Within DFT-r2SCAN, tetragonal LuCo₄Ge₂ (P4₂/mnm) is found to have a maximum atomic magnetic moment μ_max of 1.65 μ_B, a magnetization of 0.73 T, a magnitude of the spin polarization at the Fermi level of 40 % and an energetic preference for ferromagnetism over the lowest-lying alternative ordering of 59 meV per magnetic atom.
Within DFT-r2SCAN, orthorhombic Mn₂B (Cmcm) is found to have a maximum atomic magnetic moment μ_max of 3.09 μ_B, a magnetization of 0.00 T, a magnitude of the spin polarization at the Fermi level of 0.00 % and an energetic preference for ferromagnetism over the lowest-lying alternative ordering of -193 meV per magnetic atom.
tetragonal Nb₃Cr₂In (P4₂/mmc) was studied in DFT-r2SCAN (remark: the magnetic order is undecided), where its maximum atomic magnetic moment μ_max equals 3.17 μ_B, its magnetization equals 0.03 T, its magnitude of the spin polarization at the Fermi level equals 3 % and its energetic preference for ferromagnetism over the lowest-lying alternative ordering equals -258 meV per magnetic atom.
orthorhombic SrCrCoPdP₃ (Cmc2₁) was studied in DFT-r2SCAN, where its maximum atomic magnetic moment μ_max equals 2.83 μ_B, its magnetization equals 0.28 T, its magnitude of the spin polarization at the Fermi level equals 27 % and its energetic preference for ferromagnetism over the lowest-lying alternative ordering equals 18 meV per magnetic atom.
hexagonal ZnRh₂O₅ (P6₃/mmc) was studied in DFT-r2SCAN (remark: the magnetic order is undecided), where its maximum atomic magnetic moment μ_max equals 0.24 μ_B, its magnetization equals 0.06 T, its magnitude of the spin polarization at the Fermi level equals 22 % and its energetic preference for ferromagnetism over the lowest-lying alternative ordering equals 0.0 meV per magnetic atom.
Zr3B4 (Immm) was studied in DFT-r2SCAN (remark: the magnetic order is undecided), where its maximum atomic magnetic moment μ_max equals 0.04 μ_B, its magnetization equals 0.03 T, its magnitude of the spin polarization at the Fermi level equals 29 % and its energetic preference for ferromagnetism over the lowest-lying alternative ordering equals 0.5 meV per magnetic atom.
tetragonal FeIn₂Se₃S (P4₁) was studied in HSE06+D3, where its maximum atomic magnetic moment μ_max equals 3.52 μ_B and its magnetization equals 0.00 T.
tetragonal FePd₂ (I4/mmm) was studied in DFT-r2SCAN, where its maximum atomic magnetic moment μ_max equals 3.45 μ_B, its magnetization equals 1.09 T, its magnitude of the spin polarization at the Fermi level equals 53 % and its energetic preference for ferromagnetism over the lowest-lying alternative ordering equals 31 meV per magnetic atom.
Within DFT-r2SCAN, trigonal V₉InSn₂ (P3̄c1) is found to have a maximum atomic magnetic moment μ_max of 1.58 μ_B, a magnetization of 0.00 T, a magnitude of the spin polarization at the Fermi level of 0.00 % and an energetic preference for ferromagnetism over the lowest-lying alternative ordering of -79 meV per magnetic atom.
Within DFT-r2SCAN, rhombohedral ZrCo₃ (R3̄m) is found to have a maximum atomic magnetic moment μ_max of 1.67 μ_B, a magnetization of 0.80 T, a magnitude of the spin polarization at the Fermi level of 46 % and an energetic preference for ferromagnetism over the lowest-lying alternative ordering of 31 meV per magnetic atom.
Mn2Zn3Sb4 (Cmce) was studied in r2SCAN+rVV10, where its maximum atomic magnetic moment μ_max equals 3.59 μ_B, its magnetization equals 0.00 T, its magnitude of the spin polarization at the Fermi level equals 0.00 % and its energetic preference for ferromagnetism over the lowest-lying alternative ordering equals -4 meV per magnetic atom.
Within r2SCAN+rVV10, NiSnSb2S6 (P21/c) is found to have a maximum atomic magnetic moment μ_max of 1.38 μ_B, a magnetization of 0.00 T and an energetic preference for ferromagnetism over the lowest-lying alternative ordering of -22 meV per magnetic atom.
Within OFR2, orthorhombic VWFe₆ (Amm2) is found to have a maximum atomic magnetic moment μ_max of 1.40 μ_B, a magnetization of 0.44 T and a magnitude of the spin polarization at the Fermi level of 39 %.
Within r2SCAN+U, Al2Ti3O5 (C2/m) is found to have a maximum atomic magnetic moment μ_max of 0.91 μ_B and a magnetization of 0.00 T.
tetragonal Li₂NiRh₅B₂ (P4/mbm) was studied in DFT-r2SCAN (remark: the magnetic order is undecided), where its maximum atomic magnetic moment μ_max equals 0.92 μ_B, its magnetization equals 0.00 T, its magnitude of the spin polarization at the Fermi level equals 0.00 % and its energetic preference for ferromagnetism over the lowest-lying alternative ordering equals 0.0 meV per magnetic atom.
Within r2SCAN+U, Lu2VO5 (I-4) is found to have a maximum atomic magnetic moment μ_max of 0.78 μ_B, a magnetization of 0.12 T and an energetic preference for ferromagnetism over the lowest-lying alternative ordering of 4 meV per magnetic atom.